{"formula": "Rh5Ni", "sg": "P4/mmm", "xc": "PBEsol", "atomic volume [A^3/atom]": 13.0}
{"formula": "Ba2PtZnSb2", "sg": "Amm2", "xc": "r2SCAN", "theoretical band gap [eV]": 0.00}
{"formula": "Na4ZnAs2", "sg": "R-3m", "case": "biaxially strained by -0.8% in the (0001) plane", "xc": "HSE06", "theoretical band gap [eV]": 1.18}
{"formula": "Ti2Zn", "sg": "P-62m", "xc": "PET-OMat-S (machine-learned potential)", "remark": "doubtful: the cell is unstable against strain in DFT", "second-order elastic constant C44 [GPa]": 38.91, "isotropic Poisson ratio (VRH)": 0.388, "longitudinal wave velocity of the polycrystalline aggregate [km/s]": 4.862, "transverse acoustic velocity vT in polycrystalline form [km/s]": 2.077, "Debye temperature derived from elastic moduli [K]": 275.6}
{"formula": "In2Te5", "sg": "C2/m", "case": "uniaxial [010] strain of +1.5%", "xc": "r2SCAN+D3(BJ)", "length of lattice vector a [Å]": 13.60, "cell parameter along the b axis [Å]": 4.397, "lattice parameter c [Å]": 9.901, "ρ_calc [g/cm^3]": 5.886, "average distance from each atom to its closest neighbor [Å]": 2.819, "shortest Te nearest-neighbour distance [Å]": 2.742}
{"formula": "GaN", "sg": "R3m", "case": "biaxially strained by -0.8% in the (0001) plane", "xc": "PBEsol", "strain energy Es [meV/atom]": 2.009, "half-trace of the in-plane stress tensor (compression negative) [GPa]": -3.582}
{"formula": "Mg2TaN3", "sg": "C2/c", "xc": "PET-MAD-S 1.6+D3(BJ) (machine-learned potential)", "formation energy from the elements [eV atom⁻¹]": -1.39}
{"formula": "MnZnCo2Se4", "sg": "P-42m", "xc": "PBEsol+SOC", "theoretical band gap [eV]": 0.00}